Calculated properties

binary-encounter-Bethe (BEB) theory on G0W0 levels//ωB97X-D3(BJ) run on gaseous Mg(SiH3)Cl, name: chloro(silyl)magnesium (remark: this method missed its lab check) finished: peak total electron-impact ionization cross section = 11.5 Å²
binary-encounter-Bethe (BEB) theory on G0W0 levels//ωB97X-D3(BJ) run on gaseous Ta(CH2SiMe3)Cl4, name: tetrachloro(trimethylsilylmethyl)tantalum (remark: not checked against measurements) finished: peak total electron-impact ionization cross section = 34.2 Å², electron energy at the peak of the ionization cross section = 68 eV
binary-encounter-Bethe (BEB) theory on G0W0 levels//ωB97X-D3(BJ) run on gaseous CH2, name: methylene (remark: this method missed its lab check) finished: peak total electron-impact ionization cross section = 2.90 Å²
binary-encounter-Bethe (BEB) theory on G0W0 levels//ωB97X-D3(BJ) run on gaseous NbCl4(OiPr), name: tetrachloro(isopropoxo)niobium (remark: not checked against measurements) finished: peak total electron-impact ionization cross section = 28.2 Å², electron energy at the peak of the ionization cross section = 72 eV
binary-encounter-Bethe (BEB) theory on G0W0 levels//ωB97X-D3(BJ) run on gaseous AlCl(PH3), name: chloro(phosphine)aluminium (remark: this method missed its lab check) finished: peak total electron-impact ionization cross section = 12.7 Å²
binary-encounter-Bethe (BEB) theory on G0W0 levels//ωB97X-D3(BJ) run on gaseous CHI, name: iodomethylene (remark: this method missed its lab check; a ground state's spin is unsure) finished: peak total electron-impact ionization cross section = 7.89 Å²
binary-encounter-Bethe (BEB) theory on G0W0 levels//ωB97X-D3(BJ) run on gaseous AlMe2(NEtMe), name: (ethylmethylamido)dimethylaluminium (remark: this method missed its lab check) finished: peak total electron-impact ionization cross section = 21.4 Å²
binary-encounter-Bethe (BEB) theory on G0W0 levels//ωB97X-D3(BJ) run on gaseous Sb4, name: tetraantimony (remark: this method missed its lab check) finished: peak total electron-impact ionization cross section = 22.6 Å²
binary-encounter-Bethe (BEB) theory on G0W0 levels//ωB97X-D3(BJ) run on gaseous Fe(PF3)2, name: bis(trifluorophosphine)iron (remark: not checked against measurements) finished: peak total electron-impact ionization cross section = 17.2 Å², electron energy at the peak of the ionization cross section = 108 eV
binary-encounter-Bethe (BEB) theory on Hartree-Fock orbitals with an ωB97M-V threshold run on gaseous Ca(OH), name: hydroxocalcium (remark: this method missed its lab check) finished: peak total electron-impact ionization cross section = 6.70 Å²
binary-encounter-Bethe (BEB) theory on G0W0 levels//ωB97X-D3(BJ) run on gaseous V(NEtMe), name: (ethylmethylamido)vanadium (remark: not checked against measurements) finished: peak total electron-impact ionization cross section = 17.3 Å², electron energy at the peak of the ionization cross section = 70 eV